DFT results

Within rev-vdW-DF2, Ru(cyclo[C(C(CH3)2)CHCHC(CH3)CHCH]) adsorbed on Ru(0001) (remark: this method missed its lab check) is found to have an energy of formation from Ru(s), CH$_4$(g) and H$_2$(g) of 7.65 eV.
Within optB88-vdW//rev-vdW-DF2, SiCl$_2$N(CH$_3$)$_2$ adsorbate on CoSi$_2$(111), Si-terminated (remark: the same calculation in rev-vdW-DF2 missed its lab check) is found to have a formation energy, gas references CH$_4$, NH$_3$, SiH$_4$, HCl and H$_2$ of -1.94 eV.
MoH(CO)_ads on molybdenum (110) was studied in r²SCAN+rVV10//rev-vdW-DF2 (remark: the same calculation in rev-vdW-DF2 missed its lab check), where its energy of formation from Mo(s), CH$_4$(g), H$_2$O(g) and H$_2$(g) equals 0.89 eV.
Within rev-vdW-DF2, atomic Si adsorbed on Si-terminated tetragonal MoSi2(112) precovered with 16.9 Si per nm² (1.24 nm² cell) (remark: this method missed its lab check on clean surfaces; the surface itself rearranges; the layer rearranges into a lower form than its reference) is found to have a formation energy relative to SiH$_4$(g) and H$_2$(g) of -0.10 eV and an adsorption energy penalty vs. the clean surface (positive = weaker binding) of 0.08 eV.
Within DFT (r2SCAN), Cl on O's site in amorphous InGaZnO4 (cooled at 270 K/ps) (mean over sites, Fermi level at the conduction band minimum, against ½Cl2 and ½O2) (remark: a learned potential made the glass; not checked against measurements) is found to have an energy required to form the defect in charge state +1 of 1.78 eV.
CCN_ads on rhodium (211) was studied in optB88-vdW//rev-vdW-DF2 (remark: the same calculation in rev-vdW-DF2 missed its lab check), where its ΔE$_f$ (vs. CH$_4$(g), NH$_3$(g), H$_2$(g)) equals 3.27 eV.
Ti(HCl)NCl$_3$(ads) on TiN(100) with N/Ti termination was studied in r²SCAN+rVV10//rev-vdW-DF2 (remark: the same calculation in rev-vdW-DF2 missed its lab check; some starts fell apart, so it may be short-lived), where its energy of formation from Ti(s), HCl(g), NH$_3$(g) and H$_2$(g) equals -7.76 eV.
Within hybrid DFT (HSE06), N on O's site in amorphous In-Ga oxide (In:Ga = 2:1) (mean over 5 sites with 2 In + 2 Ga around the defect's anion, Fermi level at the conduction band minimum, against ½N2 and ½O2) (remark: a learned potential made the glass; not checked against measurements, and a related check on crystals missed) is found to have an energy required to form the defect in charge state -1 of 4.06 eV.
CH$_2$CHO_ads on copper (111) was studied in r²SCAN+rVV10//rev-vdW-DF2 (remark: the same calculation in rev-vdW-DF2 missed its lab check), where its ΔE$_f$ (vs. CH$_4$(g), H$_2$O(g), H$_2$(g)) equals 2.52 eV.
Within RPBE//rev-vdW-DF2, cyclo[CCCCHCH] adsorbed on Al-terminated RuAl(100) (remark: the same calculation in rev-vdW-DF2 missed its lab check) is found to have a formation energy relative to CH$_4$(g) and H$_2$(g) of 8.34 eV.
CH$_3$CH$_2$CH$_2$C adsorbate on the silicon-terminated (111) face of TiSi$_2$ in the C54 structure was studied in r²SCAN+rVV10//rev-vdW-DF2 (remark: the same calculation in rev-vdW-DF2 missed its lab check), where its formation energy relative to CH$_4$(g) and H$_2$(g) equals 3.36 eV.
Within rev-vdW-DF2, Ni(CO) adsorbed on Ni/Si-terminated NiSi(111) (remark: this method missed its lab check) is found to have an energy of formation from Ni(s), CH$_4$(g), H$_2$O(g) and H$_2$(g) of 0.39 eV.
CF3C(O)CC(CF3)O adsorbed on Ir(211) was studied in rev-vdW-DF2 (remark: this method missed its lab check), where its formation energy relative to H$_2$O(g), CH$_4$(g), HF(g) and H$_2$(g) equals 8.19 eV.
Within RPBE//rev-vdW-DF2, SiICH$_2$CHCH$_2$ adsorbate on NiSi$_2$(111), Si-terminated (remark: the same calculation in rev-vdW-DF2 missed its lab check) is found to have a formation energy relative to CH$_4$(g), SiH$_4$(g), HI(g) and H$_2$(g) of 2.31 eV.
a peroxide-type STH defect (q = +2) in a-InGaZnO (In/Ga/Zn = 2/1/1) (on atoms within a few Å of an O site at the top of the valence band, originally bonded to Ga at 1.88 Å, Zn at 1.88 Å, Zn at 1.91 Å, Fermi level at the conduction band minimum, against the perfect film) was studied in DFT (r2SCAN) (remark: a learned potential made the glass; not checked against measurements, and a related check on crystals missed; one site in one model; the holes would rather be in the valence band), where its energy required to form the defect in charge state +2 equals 2.87 eV.
Within RPBE//rev-vdW-DF2, AlBr2 adsorbed on Al/Sc-terminated Al3Sc(111) (remark: the same calculation in rev-vdW-DF2 missed its lab check) is found to have an energy of formation from Al(s), HBr(g) and H$_2$(g) of -2.77 eV.
Ta(CO)$_2$ adsorbate on TaSi$_2$(10$\bar{1}$2), Si-terminated was studied in rev-vdW-DF2 (remark: this method missed its lab check), where its energy of formation from Ta(s), CH$_4$(g), H$_2$O(g) and H$_2$(g) equals 2.82 eV.
the N-for-O substitution in amorphous Ga-Zn oxide with 1 Ga to every 5 Zn (at an O site originally bonded to Ga at 1.82 Å, Zn at 1.96 Å, Zn at 2.02 Å, Zn at 2.38 Å, Fermi level at the conduction band minimum, against ½N2 and ½O2) was studied in DD-PBE0 (remark: a learned potential made the glass; not checked against measurements, and a related check on crystals missed; a single hole may be bound too weakly; one site in one model), where its energy required to form the defect in charge state 0 equals 4.44 eV.
interstitial O in amorphous In-Ga-Zn oxide (In:Ga:Zn = 3:2:1) (at a site where it rests at charge 0 as a peroxide ion, with O bonded to In at 2.15 Å, Zn at 2.17 Å, In at 2.55 Å, and O bonded to Ga at 1.88 Å, Zn at 2.19 Å, Fermi level at the conduction band minimum, against ½O2) was studied in HISS (remark: a learned potential made the glass; not checked against measurements, and a related check on crystals missed; one site in one model), where its energy required to form the defect in charge state 0 equals 0.70 eV and its energy required to form the defect in charge state -2 equals -1.77 eV.
Within rev-vdW-DF2, Ir(CH$_3$C(CH$_2$)CH$_3$)F$_5$ adsorbed on the Al/Ir-terminated IrAl(110) surface (remark: this method missed its lab check) is found to have an energy of formation from Ir(s), CH$_4$(g), HF(g) and H$_2$(g) of 3.31 eV.
CHCHCH adsorbed on Al/Rh-terminated RhAl(110) was studied in RPBE//rev-vdW-DF2 (remark: the same calculation in rev-vdW-DF2 missed its lab check), where its formation energy relative to CH$_4$(g) and H$_2$(g) equals 4.81 eV.
near-interfacial H_i defect in an a-HfO$_2$/a-SiO$_2$ stack (4.0 Å into the amorphous SiO2 from interface 2, bonded to 1 O at charge +1, bonded to 1 Si at charge -1, Fermi level at the VBM of amorphous HfO2, against H2 molecules) was studied in hybrid DFT (HSE06) (remark: one site in one model; not checked against measurements), where its formation energy of the 0 charge state equals 2.27 eV.
CH$_3$CH$_2$CH adsorbate on Al$_3$Ti(110), Al-terminated was studied in RPBE//rev-vdW-DF2 (remark: the same calculation in rev-vdW-DF2 missed its lab check), where its formation energy relative to CH$_4$(g) and H$_2$(g) equals 3.04 eV.
Within optB88-vdW//rev-vdW-DF2, cyclo[CCCHCHCH] adsorbed on Co/Si-terminated CoSi(100) precovered with 16.2 Si per nm² (1.17 nm² cell) (remark: the same calculation in rev-vdW-DF2 missed its lab check on clean surfaces; the surface itself rearranges; the layer rearranges into a lower form than its reference; the layer is metastable) is found to have a formation energy relative to CH$_4$(g) and H$_2$(g) of 4.80 eV and an adsorption energy penalty vs. the clean surface (positive = weaker binding) of -1.46 eV.